Calculated properties

- Ba$_2$Zr$_5$N$_8$ [Cm], He$_{i}$ center: r2SCAN meta-GGA net spin moment change of the simulation cell after inserting one helium atom 0.00 Bohr magnetons
- Hf$_3$S [Cmcm], He$_{i}$ center: r2SCAN meta-GGA net spin moment change of the simulation cell after inserting one helium atom 0.00 Bohr magnetons
- ScNi$_4$As$_2$ [P4$_2$/mnm], He$_{i}$ center: r2SCAN meta-GGA net spin moment change of the simulation cell after inserting one helium atom 0.00 Bohr magnetons
- Mg4Rh7As6 [Im-3m], interstitial He: r2SCAN meta-GGA net spin moment change of the simulation cell after inserting one helium atom 0.00 Bohr magnetons
- orthorhombic CaHfO$_3$ [Pnma], He$_{i}$ center: r2SCAN meta-GGA net spin moment change of the simulation cell after inserting one helium atom 0.00 Bohr magnetons
- ZrPtGe [P-62m], He$_{i}$ center: r2SCAN meta-GGA net spin moment change of the simulation cell after inserting one helium atom 0.00 Bohr magnetons
- LaCuAsO [P4/nmm], He$_{i}$ center: r2SCAN meta-GGA net spin moment change of the simulation cell after inserting one helium atom 0.00 Bohr magnetons
- Na$_3$CrO$_4$ [Pmn2$_1$], He$_{i}$ center: r2SCAN meta-GGA net spin moment change of the simulation cell after inserting one helium atom 0.00 Bohr magnetons